Simulation summary

TaNb2Au (space group #99), recoil-free γ-ray resonance absorption by gold-197
functional: r²SCAN
QS(Au): -2.00 mm/s
principal component of the electric field gradient at the gold site: -18.9 ×10²¹ V/m²
asymmetry parameter of the electric field gradient at Au: 0.00

AuZn2Ga (space group #11), recoil-free γ-ray resonance absorption by gold-197
functional: r²SCAN
QS(Au): 2.30 mm/s
principal component of the electric field gradient at the gold site: 20.3 ×10²¹ V/m²
asymmetry parameter of the electric field gradient at Au: 0.64